DFT results

Experimentally, ZnS (phase not stated) has an ionisation energy of 7.5 eV (photothreshold). Calculations on the 2H-ZnS (11-20) surface (3.8 Å film) with DFT-PBEsol yield a valence band maximum below the vacuum level of 6.37 eV.
In experiments on GaSb (F-43m), the ionisation energy is 4.76 eV. Calculations on the 2H-GaSb (10-10) surface (14.9 Å film) with hybrid DFT (HSE06) yield a valence band maximum below the vacuum level of 4.78 eV.
Calculations on a sheet of Sn2Ge2SSe3 [Pm] (2 layers) with hybrid DFT (HSE06) (remark: doubtful: the step to a band edge, which was taken from another method's bands, may not hold here) yield a valence band maximum below the vacuum level of 3.65 eV.
Calculations on the chalcopyrite AgGaS2 (110) surface [I-42d] (6.0 Å film) with DFT (r2SCAN) yield a valence band maximum below the vacuum level of 6.17 eV.
Calculations on the GeSi2N4 (001) surface [P21/m] (13.6 Å film) with DFT-PBEsol yield a valence band maximum below the vacuum level of 7.28 eV.
With HSE06@PBE, we obtain for the (110) surface of Sr2InPO6 [Fm-3m] (5.4 Å film) a valence band maximum below the vacuum level of 5.79 eV.
With DFT (r2SCAN), we obtain for the Al2GeSiO7 (010) surface [Cm] (7.8 Å film) a valence band maximum below the vacuum level of 7.68 eV.
Calculations on a sheet of CdCl2 [R-3m] (1 layer) with PBE+D3(BJ) yield a valence band maximum below the vacuum level of 7.98 eV.